Computed values

According to HSE06, substitutional B on the Al site neighboring substitutional Y on the Al site in AlN (aluminum nitride) (charge -1, spin 1/2, about Cs symmetry, nucleus: Al with 4 N at 1.85 to 1.90 Å, 4.6 Å from the atom with the most spin) (remark: rough, as it's sensitive to the k-mesh; the isotropic part lacks core polarization) has a smallest-magnitude principal component of A(²⁷Al) of 11.1 MHz, an intermediate-magnitude principal value of the ²⁷Al hyperfine tensor of 11.6 MHz and a ²⁷Al principal hyperfine constant Aii (largest in magnitude) of 13.9 MHz. According to HSE06, substitutional La on the Al site neighboring substitutional Y on the Al site in α-aluminium oxide (charge -1, spin 1/2, about C1 symmetry, nucleus: Al with 6 O at 1.78 to 2.06 Å, 4.89 Å from the atom with the most spin) (remark: the isotropic part lacks core polarization) has a smallest-magnitude principal component of A(²⁷Al) of 44.8 MHz, an intermediate-magnitude principal value of the ²⁷Al hyperfine tensor of 44.9 MHz and a ²⁷Al principal hyperfine constant Aii (largest in magnitude) of 49.9 MHz.